Compound	Symmetry	Method	Remark	Result
Cs3Cd2Br5Cl2	I4/mmm	r2SCAN+rVV10	-	volume per atom 34.9 Å³/atom
Ti3Nb3Si4	Amm2, orthorhombic	r2SCAN meta-GGA	metallic, and in good metals electrons carry most of the heat	electronic heat conductivity λ_e at 300 K by the Wiedemann–Franz–Lorenz law 26 W m⁻¹ K⁻¹; B/G ratio 1.44; speed of longitudinal sound waves 7.81 km/s; sound velocity v_T (shear mode) 4.69 km/s; mean sound speed 5.19 km/s; Debye characteristic temperature 620 K; κ_ph,min 1.5 W m⁻¹ K⁻¹
Ca3Ti2Si4O14	C2/c, monoclinic	r2SCAN+U	-	energy above the hull (EAH) 54 meV/atom; volumetric mass density 3.34 g/cm3
Na2AcAlH8	P2/m, monoclinic	r2SCAN meta-GGA	-	volume per atom 11.6 Å³/atom